Simulation summary

| compound | case | method | remark | thermodynamic threshold (T = 0 K) [eV] |
|---|---|---|---|---|
| the gas-phase dissociative electron attachment e⁻ + SiMe3(acac) → SiMe3⁻ + acac | acac: acetylacetonato | B2GP-PLYP-D3(BJ)//ωB97X-D3(BJ) | not checked against measurements | 3.51 |
| the gas-phase dissociative ionization e⁻ + Mo(NtBu)H → MoH + NtBu⁺ (rearranged) + 2 e⁻ | - | B2GP-PLYP-D3(BJ)//ωB97X-D3(BJ) | not checked against measurements | 10.33 |
| electron attachment to an isolated GeF2(NH2)2 molecule with dissociation into neutral GeF2(NH2) and the NH2⁻ anion | - | B2GP-PLYP-D3(BJ)//ωB97X-D3(BJ) | not checked against measurements | 3.17 |
| the gas-phase dissociative ionization e⁻ + tBuCOOH → CH3C(CH2)(CH3)C(O)OH + H⁺ + 2 e⁻ | parent molecule: pivalic acid | B2GP-PLYP-D3(BJ)//ωB97X-D3(BJ) | this method's mean absolute error is over its lab check's limit | 17.83 |
| the gas-phase dissociative electron attachment e⁻ + Si2Me6 → SiMe2(SiMe3) + CH3⁻ | - | ωB97M-V//ωB97X-D3(BJ) | not checked against measurements | 3.76 |
| electron attachment to an isolated Ga(OH)3 molecule with dissociation into neutral Ga(OH)2 and the OH⁻ anion | - | B2GP-PLYP-D3(BJ)//ωB97X-D3(BJ) | not checked against measurements | 2.61 |
| gas-phase dissociative electron attachment e⁻ + Zr(tBu)Cl3 → ZrCl3⁻ + tBu | - | r²SCAN-D4//ωB97X-D3(BJ) | not checked against measurements; a ground state's spin is unsure | 1.14 |
| gas-phase dissociative ionization e⁻ + GeEtCl2 → GeCl2 + C2H5⁺ + 2 e⁻ | - | B2GP-PLYP-D3(BJ)//ωB97X-D3(BJ) | not checked against measurements | 9.26 |
| electron-impact dissociative attachment of MoCl2 gas forming MoCl and Cl⁻ | - | ωB97M-V//ωB97X-D3(BJ) | not checked against measurements | 0.35 |
| Cl⁻ formation from gaseous MoCl2Br2 by electron-induced ion-pair dissociation, leaving MoClBr2⁺ | - | CCSD(T)//ωB97X-D3(BJ) | not checked against measurements; some of this molecule's thresholds have a large triples correction | 8.60 |
| gas-phase dissociative electron attachment e⁻ + Zr(NMe2)(OH)3 → Zr(OH)3⁻ + NMe2 | - | ωB97M-V//ωB97X-D3(BJ) | not checked against measurements | 3.42 |
| gas-phase dipolar dissociation e⁻ + FeCl2(CO)2 → FeCl2(CO)⁻ + CO⁺ + e⁻ | - | r²SCAN-D4//ωB97X-D3(BJ) | not checked against measurements | 11.83 |
| gas-phase dipolar dissociation e⁻ + Ni(CO)(N2) → Ni(CO)⁻ + N2⁺ + e⁻ | - | CCSD(T)//ωB97X-D3(BJ) | not checked against measurements; some of this molecule's thresholds have a large triples correction | 16.02 |
| gas-phase dissociative electron attachment e⁻ + MgCl(OEt) → MgCl + OEt⁻ | - | CCSD(T)//ωB97X-D3(BJ) | not checked against measurements | 2.51 |
| the gas-phase dissociative ionization e⁻ + GeH3Br → GeH2Br + H⁺ + 2 e⁻ | - | CCSD(T)//ωB97X-D3(BJ) | not checked against measurements | 17.12 |
| gas-phase dissociative ionization e⁻ + MeOCH2CH2OMe → CH2OMe⁺ + CH2OMe + 2 e⁻ | parent molecule: 1,2-dimethoxyethane | r²SCAN-D4//ωB97X-D3(BJ) | - | 10.30 |
| the gas-phase ion-pair formation e⁻ + WO(NH2)2 → WO(NH2)⁺ + NH2⁻ + e⁻ | - | PBE0-D3(BJ)//ωB97X-D3(BJ) | not checked against measurements; a ground state's spin is unsure | 11.56 |
| gas-phase ion-pair formation e⁻ + ZrCl4(NMe3) → ZrCl4⁻ + NMe3⁺ + e⁻ | - | r²SCAN-D4//ωB97X-D3(BJ) | not checked against measurements | 6.90 |
| gas-phase ion-pair formation e⁻ + InMe(NHtBu) → In(NHtBu)⁺ + CH3⁻ + e⁻ | - | r²SCAN-D4//ωB97X-D3(BJ) | not checked against measurements | 7.92 |
| gas-phase ion-pair formation e⁻ + ZnH(OtBu) → ZnH⁻ + OtBu⁺ (rearranged) + e⁻ | - | r²SCAN-D4//ωB97X-D3(BJ) | not checked against measurements | 8.84 |
| electron-attachment-induced fragmentation of vapor-phase SbH2Cl into SbHCl⁻ and neutral H | - | B2GP-PLYP-D3(BJ)//ωB97X-D3(BJ) | not checked against measurements | 1.03 |
| e + MnO(OH) → OH + MnO+ + 2e (dissociative ionization, gas phase) | - | B2GP-PLYP-D3(BJ)//ωB97X-D3(BJ) | not checked against measurements | 12.20 |
| e + In(SH)2 → SH + In(SH)+ + 2e (dissociative ionization, gas phase) | - | ωB97M-V//ωB97X-D3(BJ) | not checked against measurements | 9.93 |
| the gas-phase ion-pair formation e⁻ + WF2(NH2) → WF2⁺ + NH2⁻ + e⁻ | - | ωB97M-V//ωB97X-D3(BJ) | not checked against measurements; a ground state's spin is unsure | 11.81 |
| gas-phase ion-pair formation e⁻ + Si(CH2SiMe3)Cl3 → Si(CH2SiMe3)Cl2⁺ + Cl⁻ + e⁻ | - | ωB97M-V//ωB97X-D3(BJ) | not checked against measurements | 7.85 |
| the gas-phase dissociative electron attachment e⁻ + Ru(allyl)I → Ru(allyl)⁻ + I | - | B2GP-PLYP-D3(BJ)//ωB97X-D3(BJ) | not checked against measurements; a ground state's spin is unsure; lacks the spin-orbit correction | 2.95 |
| gas-phase dissociative electron attachment e⁻ + AlCl(OEt) → AlCl⁻ + OEt | - | PBE0-D3(BJ)//ωB97X-D3(BJ) | not checked against measurements; a structure keeps a stray imaginary mode | 2.46 |
| the gas-phase ion-pair formation e⁻ + Hf(tBu)(OMe)3 → Hf(tBu)(OMe)2⁺ + OCH3⁻ + e⁻ | - | PBE0-D3(BJ)//ωB97X-D3(BJ) | not checked against measurements | 9.22 |
| gas-phase dissociative ionization e⁻ + Ge(CH2Ph)Cl3 → GeCl3⁺ + CH2Ph + 2 e⁻ | - | r²SCAN-D4//ωB97X-D3(BJ) | not checked against measurements | 11.12 |
| electron-attachment-induced fragmentation of vapor-phase WHCl2 into WHCl⁻ and neutral Cl | - | PBE0-D3(BJ)//ωB97X-D3(BJ) | not checked against measurements | 3.06 |
| gas-phase ion-pair formation e⁻ + GeMe3(Me-amd) → GeMe3⁺ + Me-amd⁻ + e⁻ | Me-amd: N,N'-dimethylacetamidinato | r²SCAN-D4//ωB97X-D3(BJ) | not checked against measurements | 7.89 |
| process ZrH3(g) + e⁻ → ZrH2(g) + H⁺(g) + 2e⁻ | - | ωB97M-V//ωB97X-D3(BJ) | not checked against measurements | 16.57 |